Calculated properties

formula; system; method; remark; core-level Si 2p3/2 binding-energy shift (relative to Si bonded to 2 H and 2 N in gaseous SiH2(NHtBu)2) [eV]; initial-state part of the Si 2p3/2 shift (relative to Si bonded to 2 H and 2 N in gaseous SiH2(NHtBu)2) [eV]; final-state (screening) part of the Si 2p3/2 shift (relative to Si bonded to 2 H and 2 N in gaseous SiH2(NHtBu)2) [eV]
silanol-terminated SiO2 (α-cristobalite, (101) face) with 4.9 single ≡Si–OH sites per nm²; "Si atom (in C4H12NSi; bonded to 2 H and N, and to O of the surface) of the adsorbed product of the step O-H* + SiH2(NHtBu)2 → O-SiH2(NHtBu)* + tBuNH2, surface concentration Γ = 0.61 nm⁻²"; r2SCAN ΔSCF on r2SCAN+rVV10 geometries; "not checked against measurements; the product may have lower forms"; 1.13; 1.53; -0.40